Computed values

LaSc₂H₃At₆ (space group Cm, No. 8) was studied in DFT (r2SCAN), where its directionally averaged hole effective mass (harmonic mean) equals 1.012 mₑ.
MnGe₄SSe₄ (space group R3m, No. 160) was studied in hybrid DFT (HSE06) (remark: not the ground state), where its directionally averaged hole effective mass (harmonic mean) equals 0.479 mₑ and its largest local spin magnetic moment μ_spin equals 4.539 μ_B.
Within TM, K₂PtTe₂ (space group Cmc2₁, No. 36) (remark: doubtful) is found to have a directionally averaged hole effective mass (harmonic mean) of 1.640 mₑ.
MgPb₂SSe₂ (space group P-3m1, No. 164) was studied in TM, where its directionally averaged hole effective mass (harmonic mean) equals 0.195 mₑ.
BiSb3Te4I4 (space group P3m1) was studied in MS1, where its directionally averaged hole effective mass (harmonic mean) equals 0.622 mₑ.
Within DFT (PBEsol), Zr₂Pd₂AlSb (space group I-42d, No. 122) is found to have a directionally averaged hole effective mass (harmonic mean) of 0.549 mₑ, a G_Hill of 59.26 GPa, an isotropic Young's modulus in the Voigt–Reuss–Hill (VRH) scheme of 154.5 GPa, an elastic stiffness coefficient c11 of 198.8 GPa and an elastic stiffness coefficient c12 of 99.01 GPa.
Within rev-vdW-DF2, Al₄PAsSb₂ (space group P3m1, No. 156) is found to have a directionally averaged hole effective mass (harmonic mean) of 0.249 mₑ.
AgCr₂BiBr₈ (space group I422, No. 97) was studied in r2SCAN+rVV10 (remark: not the ground state), where its directionally averaged hole effective mass (harmonic mean) equals 5.003 mₑ and its largest local spin magnetic moment μ_spin equals 3.668 μ_B.